Calculated properties

hafnium ditelluride, neutral hafnium vacancy in a sheet, cell size N_atoms = 36 by LDA → electron work function 5.41 eV
PtPI [P3m1, No. 156], freestanding sheet, 4-layer-thick film by PBE+D3(BJ) (remark: doubtful) → electron work function 4.21 eV
ReSTe [R3m, No. 160], freestanding sheet, 4-layer-thick film by PBEsol (remark: doubtful) → electron work function 4.64 eV
ThCoGa₄ [Cmcm, No. 63], (110) facet, film 11.9 angstroms in thickness by PBEsol → electron work function 3.74 eV
ThRu₂Ge₂ [I4/mmm, No. 139], (100) facet, film 8.5 angstroms in thickness by PBEsol → electron work function 4.31 eV
germanium monosulfide, phosphorus-for-sulfur substitution in a sheet, 1 of 16 replaced by PBEsol → electron work function 4.67 eV
tantalum nitride, (112̄0)-oriented film, thickness of about 7 Å, with substitution of the outermost Ta by V by LDA → electron work function 4.43 eV
Au3Ag2, (001) film, about 7 Å thick ({110} on the underlying cubic axes), with Zn for the outermost Ag by PBEsol → electron work function 4.11 eV
Hf₂ZrSe₅Te [Cm, No. 8], freestanding sheet, 2-layer-thick film by PBE+D3(BJ) (remark: doubtful) → electron work function 5.06 eV
Ni₃Sn₂Bi₂ [C2/m, No. 12], (001) facet, film 5.2 angstroms in thickness by r2SCAN → electron work function 4.22 eV
hexagonal close-packed zinc, (101̄0) facet, film 11.4 angstroms in thickness by RPBE → electron work function 4.13 eV; vs experiment: Zn (P63/mmc): work function 4.2 eV (photoelectric emission)
beta-zirconium monosilicide [Cmcm, No. 63], (010) facet, film 14.8 angstroms in thickness by PBEsol → electron work function 3.26 eV